Calculations on Cs2CaCd2S4 (C2/m) with DFT (r2SCAN) yield a formation enthalpy of -1.42 eV/atom.

Calculations on ordered Sc0.4In0.4Ga0.2N (R-3m) with DFT-PBEsol yield a mean atomic volume of 11.3 Å³/atom.

With optB86b-vdW, we obtain for V2Ni (Fmmm) a lowest Γ-point phonon frequency excluding acoustic modes (imaginary reported as negative) of 136.6 cm⁻¹.

Calculations on TiIr (Pnma) with r²SCAN+rVV10 yield a D(E) averaged from about 0.2 eV below to about 0.2 eV above EF of 0.797 states/eV per atom.

With SevenNet-l3i5 (machine-learned potential), we obtain for W2Mo4CoRu3 (Amm2) a ΘD (elastic) of 336.4 K.

Calculations on Ca6SnO8 (Fm-3m) with DFT-PBEsol yield a static relative permittivity of 12.1.

Calculations on MoFe3Si2 (P4/mmm) with hybrid DFT (HSE06) yield a calculated Eg of 0.00 eV.

Calculations on CsCdBiCl6 (P312) (at the lattice parameters of TlCdBiCl6) with DD-r²SCANH yield a calculated direct gap Eg,dir of 6.351 eV.

With DFT (r2SCAN), we obtain for Sr2Au3Ge (R-3m) (+0.75% biaxial strain in the (0001) plane) a lowest Γ-point phonon frequency excluding acoustic modes (imaginary reported as negative) of 33.43 cm⁻¹.

With DFT (r2SCAN), we obtain for SrAuCuSi2 (I-4m2) (-0.8% uniaxial strain along [001]) a length of lattice vector a of 4.295 Å, a unit cell dimension c of 10.04 Å, a mass per unit volume of 7.251 g/cm3, a mean nearest-neighbor separation of 2.618 Å, a minimum first-shell distance around Sr of 3.265 Å and a first-shell Sr bond distance (max.) of 3.303 Å.

Calculations on NaCuS (P4/nmm) with PET-OMAD-S (machine-learned potential) yield a formation enthalpy of -0.65 eV/atom.

With DFT-PBEsol, we obtain for ordered Mg0.5Cd0.25Zn0.25O (I-42m) ((001) in-plane biaxial strain of +1.6%) a static relative permittivity of 8.2.